First-principles data

- argyrodite Li6O(PO4)Br: DFT (r2SCAN) G 37 GPa, Young's modulus (Y) 93 GPa
- Th3As2N2 [R-3m, No. 166]: DFT (r2SCAN) volume 23 A^3/atom